Simulation summary

According to PBEsol ΔSCF on r2SCAN geometries, the hydrogen interstitial in zinc-blende GaP (charge -1, atom: Ga with 1 H at 1.73 Å and 4 P at 2.35 to 2.68 Å, 1.7 Å from the defect) (remark: such values missed their lab check, which had only other elements) has a Ga 2p binding energy shift with respect to the pristine bulk of -0.74 eV.
At the r2SCAN ΔSCF level, a Ga atom (neighbours O at 1.83, 1.84, 1.84 and 1.90 Å; nearest metal In at 3.06 Å) in amorphous In-Ga-Zn-O (In:Ga:Zn = 5:1:6) (pristine structure from quench run 3) (remark: not checked against measurements; a learned potential made the glass) shows a core-electron binding energy shift ΔCEBE of Ga 2p from the Ga mean in the defect-free film of -0.15 eV.
According to PBEsol ΔSCF on HSE06 geometries, a Ga atom (bonded to 1 H at 1.83 Å and 4 N at 1.98 to 2.03 Å; bonded to the added H; 6.1 Å into the Al0.25Ga0.75N from the interface at the N face (000-1) of GaN) at interstitial H (charge -1; 5.4 Å into the Al0.25Ga0.75N from the interface at the N face (000-1) of GaN) in a stack of fully strained Al0.25Ga0.75N epilayer on GaN(0001) (remark: atoms' shifts narrowly missed their lab check; one small model of the interface; the alloy is an ordered stand-in) has a Ga 2p CLS vs. the same atom with the defect absent of -0.69 eV, an initial-state part of the defect-induced Ga 2p BE shift (same atom, with vs. without the defect) of -0.66 eV and a final-state component of the Ga 2p CLS vs. the same atom in the defect-free cell of -0.03 eV.
At the r2SCAN ΔSCF level, a Ga atom (with a share of the trapped electrons; neighbours O at 1.86, 1.90 and 1.98 Å; nearest metal In at 2.62 Å; 3.84 Å from the defect) at interstitial H (charge -1; as a hydroxyl; nearest metals Zn at 2.4 Å, Zn at 2.5 Å, In at 2.6 Å, In at 2.6 Å and In at 2.7 Å) in amorphous In-Ga-Zn-O (In:Ga:Zn = 2:1:3) (remark: not checked against measurements; a learned potential made the glass; metals trap two of the electrons, and in HSE06 such forms are almost never as stable as charge +1; includes a lasting rearrangement of the glass; without the cell's charged background, about 0.2 eV higher per unit of positive charge) shows a core-electron binding energy shift ΔCEBE of Ga 2p from the Ga mean in the defect-free film of -0.24 eV.
According to r2SCAN ΔSCF, a Ga atom (with a share of the trapped electrons; neighbours O at 1.86, 1.91 and 1.93 Å; nearest metal Ga at 2.43 Å; 2.97 Å from the defect) at interstitial H (charge -1; as a hydroxyl; nearest metals Ga at 2.4 Å, In at 2.6 Å, Ga at 2.9 Å, Ga at 3.0 Å and Ga at 3.1 Å) in amorphous In-Ga oxide (In:Ga = 1:1) (remark: not checked against measurements; a learned potential made the glass; metals trap two of the electrons, and in HSE06 such forms are almost never as stable as charge +1; includes a lasting rearrangement of the glass; without the cell's charged background, about 0.2 eV higher per unit of positive charge) has a core-electron binding energy shift ΔCEBE of Ga 2p from the Ga mean in the defect-free film of -0.32 eV.
At the r2SCAN ΔSCF level, gallium-site calcium in wurtzite GaN in P63mc (charge -1, atom: Ga with 4 N at 1.88 to 1.96 Å, 3.2 Å from the defect) (remark: such values missed their lab check, which had only other elements) shows a Ga 2p binding energy shift with respect to the pristine bulk of -0.51 eV, a Ga 2p initial-state CLS vs. defect-free bulk of -0.49 eV and a final-state term of the Ga 2p CLS (referenced to the defect-free bulk) of -0.02 eV.
According to LAK ΔSCF on r2SCAN geometries, a Ga atom (neighbours O at 1.81, 1.86, 1.86 and 1.88 Å; nearest metal Ga at 3.12 Å) in amorphous InGaZnO4 of low density (4.75 g/cm³) (defect-free, quenched sample 1) (remark: not checked against measurements; a learned potential made the glass) has a core-electron binding energy shift ΔCEBE of Ga 2p from the Ga mean in the defect-free film of 0.00 eV.
According to PBEsol ΔSCF on r2SCAN geometries, an arsenic antisite on the gallium site in zinc-blende GaAs in F-43m (charge +2, atom: Ga with 4 As at 2.43 to 2.51 Å, 4.1 Å from the defect) (remark: such values missed their lab check, which had only other elements; one k-point can split like atoms by about 0.3 eV) has a Ga 2p binding energy shift with respect to the pristine bulk of 0.48 eV.
According to LAK ΔSCF on r2SCAN geometries, a Ga atom (with a share of the trapped electrons; neighbours O at 1.84, 1.89 and 1.96 Å; nearest metal Zn at 2.35 Å; 3.86 Å from the defect) at interstitial H (charge -1; as a hydroxyl; nearest metals Zn at 2.4 Å, Zn at 2.4 Å, Zn at 2.4 Å, Ga at 2.9 Å and Zn at 2.9 Å) in amorphous GaZnO_x (Ga/Zn = 1/5) (remark: not checked against measurements; a learned potential made the glass; metals trap two of the electrons, and in HSE06 such forms are almost never as stable as charge +1; without the cell's charged background, about 0.2 eV higher per unit of positive charge) has a core-electron binding energy shift ΔCEBE of Ga 2p from the Ga mean in the defect-free film of -0.83 eV.
According to LAK ΔSCF on r2SCAN geometries, a Ga atom (neighbours O at 1.79, 1.87, 1.87, 2.03 and 2.22 Å; nearest metal Ga at 3.11 Å) in amorphous GaZnO_x (Ga/Zn = 5/1) (pristine structure from quench run 1) (remark: not checked against measurements; a learned potential made the glass) has a core-electron binding energy shift ΔCEBE of Ga 2p from the Ga mean in the defect-free film of -0.41 eV.
According to HSE06 ΔSCF on r2SCAN geometries, a Ga atom (neighbours O at 1.84, 1.88 and 1.93 Å; H at 1.59 Å; nearest metal Zn at 3.02 Å; 1.59 Å from the defect) at interstitial H (charge -1; as H on metal; nearest metals Ga at 1.6 Å, In at 2.2 Å, Zn at 2.5 Å, In at 3.4 Å and Ga at 3.5 Å) in amorphous In-Ga-Zn oxide (In:Ga:Zn = 1:1:4) (remark: not checked against measurements; a learned potential made the glass; usually not the lowest form at this charge; includes a lasting rearrangement of the glass; without the cell's charged background, about 0.2 eV higher per unit of positive charge) has a core-electron binding energy shift ΔCEBE of Ga 2p from the Ga mean in the defect-free film of 0.35 eV.
According to PBEsol ΔSCF on HSE06 geometries, a Ga atom (bonded to 3 O at 1.80 to 1.82 Å and 1 F at 1.88 Å; bonded to the added F; 3.3 Å into the amorphous InGaZnO4 from the interface) at an O vacancy with added F (charge +1; 2.6 Å into the amorphous InGaZnO4 from the interface) in a stack of non-crystalline HfO2 layer over a non-crystalline InGaZnO4 underlayer (remark: atoms' shifts narrowly missed their lab check; one small model of the interface; includes a wider rearrangement of the stack) has an EB − ⟨EB⟩ for Ga 2p (average taken inside the amorphous InGaZnO4 without the defect) of 0.71 eV, a ΔE_init(Ga 2p) relative to the mean binding energy inside defect-free a-InGaZnO4 of 0.59 eV and a final-state relaxation component of the gallium 2p photoemission shift from the average line inside the amorphous InGaZnO4 before the defect is introduced of 0.12 eV.
According to PBEsol ΔSCF on r2SCAN geometries, interstitial gallium neighboring oxygen-site sulfur in beta-Ga2O3 in C2/m (charge +1, on the Ga site with 6 O at 1.94 to 2.08 Å and the O site with 3 Ga at 1.84 to 1.94 Å, atom: Ga with 3 O at 1.95 to 2.01 Å, 1 Ga at 2.23 Å and 1 S at 2.31 Å, part of the defect) (remark: such values missed their lab check, which had only other elements) has a Ga 2p core-level binding energy shift relative to the average over Ga sites in the perfect crystal of -0.45 eV.
According to LAK ΔSCF on r2SCAN geometries, a Ga atom (neighbours O at 1.85, 1.92 and 1.92 Å; H at 1.56 Å; nearest metal Zn at 2.82 Å; 1.56 Å from the defect) at an O vacancy holding one H (charge -1; as H on metal; the missing O was bonded to 1 Ga and 3 Zn; nearest metals Ga at 1.7 Å, Zn at 2.0 Å, Zn at 2.7 Å, Zn at 3.1 Å and Zn at 3.2 Å) in amorphous In-Ga-Zn oxide (In:Ga:Zn = 1:3:6) (remark: not checked against measurements; a learned potential made the glass; it may ionize in a larger cell; metals trap two of the electrons, and in HSE06 such forms are almost never as stable as charge +1; without the cell's charged background, about 0.2 eV higher per unit of positive charge) has a core-electron binding energy shift ΔCEBE of Ga 2p from the Ga mean in the defect-free film of 0.29 eV.
At the r2SCAN ΔSCF level, a Ga atom (with a share of the trapped electrons; neighbours O at 1.86, 1.97, 1.99 and 1.99 Å; nearest metal In at 2.78 Å; 1.85 Å from the defect) at an O vacancy (charge 0; the missing O was bonded to 2 In and 1 Ga; nearest metals In at 1.6 Å, Ga at 1.9 Å, In at 2.0 Å, Ga at 3.2 Å and Ga at 3.2 Å) in amorphous In-Ga-Zn-O (In:Ga:Zn = 1:3:2) (remark: not checked against measurements; a learned potential made the glass) shows a core-electron binding energy shift ΔCEBE of Ga 2p from the Ga mean in the defect-free film of 0.25 eV.
At the LAK ΔSCF on r2SCAN geometries level, the nearest metal to an H on metal at interstitial H (charge -1) in amorphous In-Ga-Zn oxide (In:Ga:Zn = 3:1:2) (remark: not checked against measurements; a learned potential made the glass; without the cell's charged background, about 0.2 eV higher per unit of positive charge; some sites aren't minima in HSE06; some sites include a lasting rearrangement of the glass; most sites probably have a lower form) shows a mean Ga 2p core-level binding-energy shift over 4 Ga sites (relative to the Ga mean in the defect-free film) of -0.07 eV, a minimum Ga 2p core-level binding-energy shift over 4 Ga sites (relative to the Ga mean in the defect-free film) of -0.32 eV, a ΔBE(Ga 2p) relative to the Ga mean in the defect-free film (max of 4 Ga sites) of 0.20 eV, a mean Zn 2p core-level binding-energy shift over 10 Zn sites (relative to the Zn mean in the defect-free film) of 0.03 eV, a minimum Zn 2p core-level binding-energy shift over 10 Zn sites (relative to the Zn mean in the defect-free film) of -0.37 eV and a ΔBE(Zn 2p) relative to the Zn mean in the defect-free film (max of 10 Zn sites) of 0.54 eV.
According to PBEsol ΔSCF on r2SCAN geometries, interstitial oxygen neighboring indium-site gallium in bixbyite In2O3 in Ia-3 (charge +2, on the In site with 6 O at 2.13 to 2.23 Å, atom: Ga with 5 O at 1.89 to 2.01 Å, part of the defect) (remark: such values missed their lab check, which had only other elements) has a Ga 2p BE shift referenced to the gallium-on-indium defect with charge 0 of 1.24 eV.
At the HSE06 ΔSCF on r2SCAN geometries level, a Ga atom (neighbours O at 1.91, 1.92, 2.11 and 2.17 Å; H at 1.54 Å; nearest metal Ga at 2.83 Å; 1.54 Å from the defect) at an O vacancy holding one H (charge -1; as H on metal; the missing O was bonded to 3 Ga; nearest metals Ga at 1.4 Å, Ga at 1.6 Å, Ga at 2.2 Å, Ga at 3.4 Å and Zn at 3.4 Å) in amorphous GaZnO_x (Ga/Zn = 2/1) (remark: not checked against measurements; a learned potential made the glass; metals trap two of the electrons, and in HSE06 such forms are almost never as stable as charge +1; without the cell's charged background, about 0.2 eV higher per unit of positive charge) shows a core-electron binding energy shift ΔCEBE of Ga 2p from the Ga mean in the defect-free film of 0.00 eV.
According to HSE06 ΔSCF on r2SCAN geometries, a Ga atom (with a share of the trapped electrons; neighbours O at 1.82, 1.88 and 2.00 Å; H at 1.55 Å; nearest metal Ga at 2.76 Å; 1.55 Å from the defect) at an O vacancy holding one H (charge -1; as H on metal; the missing O was bonded to 1 In and 2 Ga; nearest metals Ga at 1.7 Å, Ga at 1.9 Å, In at 2.0 Å, In at 3.2 Å and Ga at 3.2 Å) in amorphous In-Ga oxide (In:Ga = 3:1) (remark: not checked against measurements; a learned potential made the glass; it may ionize in a larger cell; metals trap two of the electrons, and in HSE06 such forms are almost never as stable as charge +1; without the cell's charged background, about 0.2 eV higher per unit of positive charge) has a core-electron binding energy shift ΔCEBE of Ga 2p from the Ga mean in the defect-free film of -0.17 eV.
At the HSE06 ΔSCF on r2SCAN geometries level, a Ga atom (with a share of the trapped electrons; neighbours O at 1.83, 1.85 and 1.90 Å; nearest metal In at 2.64 Å; 2.47 Å from the defect) at an O vacancy holding one H (charge -1; as H on metal; the missing O was bonded to 2 In and 2 Zn; nearest metals Zn at 2.0 Å, In at 2.3 Å, In at 2.4 Å, Ga at 2.5 Å and Zn at 2.6 Å) in amorphous In-Ga-Zn-O (In:Ga:Zn = 3:1:1) (remark: not checked against measurements; a learned potential made the glass; it may ionize in a larger cell; metals trap two of the electrons, and in HSE06 such forms are almost never as stable as charge +1; without the cell's charged background, about 0.2 eV higher per unit of positive charge) shows a core-electron binding energy shift ΔCEBE of Ga 2p from the Ga mean in the defect-free film of -0.55 eV.
At the LAK ΔSCF on r2SCAN geometries level, a Ga atom (neighbours O at 1.79, 1.83, 1.88 and 1.90 Å; nearest metal In at 2.91 Å) in amorphous In-Ga-Zn oxide (In:Ga:Zn = 1:2:1) (defect-free, quenched sample 3) (remark: not checked against measurements; a learned potential made the glass) shows a core-electron binding energy shift ΔCEBE of Ga 2p from the Ga mean in the defect-free film of -0.04 eV.
At the HSE06 ΔSCF level, a Ga atom (bonded to 4 N at 1.94 to 1.95 Å; 6.1 Å into the GaN from the interface at the Ga face (0001) of GaN) in a stack of HfO2 on GaN(0001) (remark: atoms' shifts narrowly missed their lab check; one small model of the interface) shows a Ga 2p binding energy shift relative to the average inside the GaN layer of 0.00 eV.
According to LAK ΔSCF on r2SCAN geometries, a Ga atom (neighbours O at 1.85, 1.89 and 1.94 Å; H at 1.54 Å; nearest metal Ga at 2.99 Å; 1.54 Å from the defect) at an O vacancy holding one H (charge +1; as H on metal; the missing O was bonded to 1 In and 2 Ga; nearest metals Ga at 2.1 Å, Ga at 2.4 Å, In at 2.7 Å, Zn at 3.2 Å and Zn at 3.2 Å) in amorphous In-Ga-Zn-O (In:Ga:Zn = 2:1:2) (remark: not checked against measurements; a learned potential made the glass; without the cell's charged background, about 0.2 eV higher per unit of positive charge) has a core-electron binding energy shift ΔCEBE of Ga 2p from the Ga mean in the defect-free film of 0.18 eV.
According to HSE06 ΔSCF, a Ga atom (bonded to 4 O at 1.82 to 1.95 Å; 2.5 Å from the defect's centre; 5.1 Å into the amorphous InGa3Zn2O8 from the interface) at an O vacancy (charge +2; 4.1 Å into the amorphous InGa3Zn2O8 from the interface) in a stack of non-crystalline HfO2 layer over a non-crystalline InGa3Zn2O8 underlayer (remark: atoms' shifts narrowly missed their lab check; one small model of the interface; includes a wider rearrangement of the stack; atoms move off their sites) has a Ga 2p CLS vs. the same atom with the defect absent of 0.71 eV.